DFT results

When an isolated slab with 8 metal-atom layers built from bulk P42/nmc Hf$_{0.5}$Zr$_{0.5}$O$_2$ in the (001) orientation (indexed on a 3.6 × 3.6 × 5.2 Å cell, Hf and Zr in alternate planes, with 2 H2O taken up on each face per 26 Å² cell) is calculated with HSE06 on r2SCAN+rVV10 geometries (remark: not checked against measurements), the E$_{rel}$ of the parent crystal (reference: bulk monoclinic P21/c) is 124.3 meV per cation.